First-principles data

crystal; symmetry; case; method; theoretical minimum direct energy gap [eV]
Cs2Zn2SnTe4; C2/m; on the lattice of Cs2Cd2SnTe4; MS0; 1.012
trigonal CsAgSiF6; P312; -; HISS; 6.391
monoclinic CdZn3Se3Te; Cm; [001] axis strained uniaxially by +1.5%; PBEsol; 0.255
In2AlGaAs2Sb2; Pm; -1.5% biaxial strain in the (001) plane; HSE06; 0.537
rhombohedral Mg2LuNbO6; R3; -; HSE06; 5.470
MgAl2O4 spinel; Fd-3m; -; optB88-vdW; 5.542
rhombohedral Ga3AlN3P; R3m; (0001) biaxial strain, ε = +2%; PBEsol+SOC; 0.358
hexagonal CaCN2; P63/mmc; -; r²SCAN50; 7.456
tetragonal Ca4BiS2I; I4/mmm; -; HLE16; 1.605
RbAu; Fm-3m; on the lattice of CsAu; HSE06; 2.875
rhombohedral CsAlC2S6; R-3; -; HSE12s; 1.936
cubic Li6NO5I; F-43m; -; HSE06; 5.915